DFT results

Crystal & Case & Functional & Remark & Core-level Si 2p binding-energy shift (relative to the mean line inside the Si without the defect) [eV] \\
\hline
SiO2/Si(001) stack (structure 3) & Si atom (bonded to 1 F at 1.58 Å and 3 O at 1.60 to 1.62 Å; bonded to the added F; 3.6 Å into the amorphous SiO2 from the interface) at a Si dangling bond (backed by three O) with added F (charge 0; 3.9 Å into the amorphous SiO2 from the interface) in a stack & HSE06 ΔSCF & atoms' shifts narrowly missed their lab check; one small model of the interface; the frozen core made Si's shifts 12% too large in test molecules; includes this model's interface dipole & 4.54 \\